Compound; Space group; System; Functional; Remark; Result; expt.
YMnSiN(100) surface; P4/nmm, tetragonal; 5.4 Å thick layer; r²SCAN; -; "density of states within about 0.2 eV of the Fermi level 0.494 states/eV per atom; spin polarisation near the Fermi level -28.64 %; largest spin moment on one atom 3.249 μB"; -
IrCo6; P-6m2, hexagonal; substitutional Fe impurity at the Ir site (FeIr), 16.7% Fe-doped; GGA-PBEsol; -; "lattice constant a 2.523 Å; lattice constant c 27.96 Å; mean distance from the doped site to its 12 nearest neighbours 2.530 Å; change in volume per atom -1.233 %"; -
Co7Ni5; Pmm2; neutral Co vacancy (site 5 of 5), 36-atom cell, Co-rich; r²SCAN; -; defect formation energy 1.6 eV; -
La2CoSi(11-20) surface; R3m, rhombohedral; 8.1 Å thick layer; GGA-PBEsol; -; electron affinity 2.5 eV; -
MnSe; P4/nmm; -; rVV10; -; "lattice constant a 4.029 Å; lattice constant c 5.525 Å"; -
Be2Zn4SeTe5; Cm; neutral Be vacancy (next to 4 Te), 36-atom cell, from the pure elements; HSE06; doubtful: it includes the strain energy of another functional's geometry; defect formation energy 2.8 eV; -
L12 TiPt3; Pm-3m; Ir substituting for Ti, 1 in 8; optB86b-vdW; doubtful; density of states within about 0.4 eV of the Fermi level 0.749 states/eV per atom; -
Co5InRhNi; Pm, monoclinic; -; HSE12s; -; "density of states within about 0.4 eV of the Fermi level 0.247 states/eV per atom; spin polarisation near the Fermi level -15.22 %; largest spin moment on one atom 2.468 μB"; -
La2NiGa8; Cmmm, orthorhombic; substitutional Al impurity at the Ga site (AlGa) (site 2 of 3), 1 out of 24; GGA-PBEsol; -; "lattice constant a 6.117 Å; lattice constant b 6.125 Å; lattice constant c 11.32 Å; mean distance from the doped site to its 12 nearest neighbours 3.052 Å; change in volume per atom 0.014 %"; -
Ta7WC4; Pm, monoclinic; -; GGA-PBEsol; -; density of states within about 0.4 eV of the Fermi level 0.317 states/eV per atom; -
Zr4ZnO2; P2_1/m, monoclinic; neutral Zn vacancy defect (VZn), 28-atom simulation cell; GGA-PBEsol; -; density of states within about 0.4 eV of the Fermi level 0.495 states/eV per atom; -
Au6Ag5Ge; Immm, orthorhombic; neutral Ag vacancy defect (VAg) (site 2 of 3), 36-atom supercell, referenced to the pure elements; r²SCAN+SOC; doubtful: it includes the strain energy of another functional's geometry; defect formation energy 0.5 eV; -
Sc2SiS; R-3m, rhombohedral; -; GGA-PBEsol; -; bulk modulus 90 GPa; -
tantalum phosphide; I4_1md, tetragonal; substitutional Mn impurity at the Ta site (MnTa), 25% Mn-doped; GGA-PBEsol; doubtful: the cell isn't fully relaxed; "net spin moment of the cell 0.169 μB; largest spin moment on one atom 0.252 μB"; -
monoclinic tungsten trioxide; P2_1/c, monoclinic; -; HSE06; -; "calculated widest gap near the Fermi level 3.002 eV; calculated gap between filled and empty levels 3.002 eV"; band gap 2.75 eV (crystalline)
Ge5Si4C(11-20) surface; R3m, rhombohedral; 5.7 Å thick layer; HISS; -; density of states within about 0.2 eV of the Fermi level 0.182 states/eV per atom; -
brownmillerite Sr2In2O5; -; substitutional K impurity at the Sr site (KSr), 25% K-doped; GGA-PBEsol; doubtful; "net spin moment of the cell 0.499 μB; largest spin moment on one atom 0.168 μB"; -
ordered Sn0.4Ge0.6Se0.8Te0.2(010) surface; Cm, monoclinic; 4.1 Å thick layer; HISS+SOC; -; electron affinity 3.8 eV; -
CaYS2; P6_3/mmc, hexagonal; -; r²SCAN; -; "lattice constant a 3.907 Å; lattice constant c 13.37 Å; density 3.630 g/cm³; mean distance to the nearest neighbour 2.787 Å; shortest distance between two atoms 2.766 Å"; -
Fe3Co2Pt; P-3m1; -; EAM (force field); -; "elastic constant C44 69.07 GPa; Poisson's ratio (Hill average) 0.343; longitudinal speed of sound in a polycrystal 5.382 km/s; transverse speed of sound in a polycrystal 2.633 km/s; elastic Debye temperature 390.4 K"; -
ordered Hf0.5Ti0.5NiSi4; P1, triclinic; neutral Si vacancy defect (VSi) (site 7 of 8), 36-atom supercell, referenced to the pure elements; MACE-MPA-0 (machine-learned potential); -; defect formation energy 1.2 eV; -
Ti5In2Sn(100) surface; I4/mmm, tetragonal; 8.3 Å thick layer; r²SCAN; -; density of states within about 0.2 eV of the Fermi level 1.103 states/eV per atom; -
RuRh2Co; P4/mmm, tetragonal; -; HSE06; -; net moment 0.7 μB per atom; -
PbCo2F6; P-31m, trigonal; -; GGA-PBEsol; -; largest spin moment on one atom 2.559 μB; -
ZrTi3Pd12; P-3m1; -; optB88-vdW; -; density of states within about 0.4 eV of the Fermi level 0.530 states/eV per atom; -
ScAl2N3; Cm; neutral F interstitial, 36-atom cell, from the pure elements; SevenNet-l3i5+D3(BJ) (machine-learned potential); -; defect formation energy -1.4 eV; -
ZrTiV2Si8; P1; neutral Si vacancy (next to 6 Si, 2 Ti, 2 V and 2 Zr), 36-atom cell, from the pure elements; GGA-PBEsol; -; defect formation energy 0.6 eV; -
WMoTe4; -; Ta substituting for W in a sheet, 1 in 6; r²SCAN; -; "lattice constant a 3.571 Å; lattice constant b 6.185 Å; height between the outermost atoms 3.635 Å; mean distance from the doped site to its 6 nearest neighbours 2.772 Å; change in area per atom 0.468 %"; -
ScCoTiSi2; C2/m, monoclinic; substitutional Mn impurity at the Co site (MnCo), 1 out of 6; LDA; doubtful: it includes the strain energy of another functional's geometry; substitution energy 0.8 eV; -
CaV4O8; P1; neutral O interstitial, 26-atom cell, from the pure elements; r²SCAN; doubtful: the cells may differ in a second way, such as a distortion that only some of them made, so their differences needn't come from the stated change; defect formation energy -1.3 eV; -
Mg5Pt3(101) surface; I4/mcm, tetragonal; 7.0 Å thick layer; LDA; doubtful: it includes the strain energy of another functional's geometry; surface energy 1.4 J/m²; -
Ta3Nb5Pb; Imm2, orthorhombic; -; SevenNet-0 (machine-learned potential); -; energy of formation 0.1 eV per atom; -